DFT results

| compound | space group | case | functional | result |
|---|---|---|---|---|
| Zn4InGaO7 | P63/mmc, No. 194 | +2.4% biaxial strain parallel to (0001), zero out-of-plane strain | MACE-MPA-0 (machine-learned potential) | E_strain 12.97 meV atom⁻¹; average in-plane stress (tensile positive) 6.650 GPa |
| Y2Ga3AlN6 | Cm, No. 8 | - | WC | electron effective mass m* 0.28 m₀ |
| Hg4SnGeSe8 | C2, No. 5 | [010] axis strained uniaxially by +3.6% | DFT (PBE) | lattice constant a 8.227 Å; lattice constant b 12.27 Å; unit-cell parameter c 8.230 Å; D_calc 6.496 g/cm³; mean nearest-neighbour distance 2.565 Å; minimum first-shell distance around Sn 2.585 Å |
| Sc2GeSiO7 | Cm, No. 8 | ε_biax = +1.6% in the (010) plane | hybrid DFT (HSE06) | calculated direct gap Eg,dir 6.503 eV |